Calculated properties

* P63/mmc BaNiO3(10-10) on Fd-3m MgAl2O4(111): r²SCAN+rVV10 with HSE06 band edges band offset VBM(BaNiO₃) − VBM(MgAl₂O₄) -1.03 eV, band offset CBM(BaNiO₃) − CBM(MgAl₂O₄) -5.10 eV